Computed values

When TiSi$_{6}$(BH$_{4}$)$_{4}$F$_{24}$ in No. 5 is calculated with r²SCAN+rVV10, the E$_{f}$ is -2.05 eV/atom.
When LiTl$_{11}$Sr$_{12}$Br$_{24}$Cl$_{12}$ in No. 8 is calculated with r²SCAN+rVV10, the E$_{f}$ is -1.98 eV/atom.
When Nb16InPbSi6C8 in P-6 is calculated with DFT (PBEsol), the E$_{f}$ is -0.57 eV/atom.
We ran r²SCAN+rVV10 on KCa$_{4}$Hg$_{2}$GaC$_{16}$ in No. 164 and found that its E$_{f}$ is -0.15 eV/atom.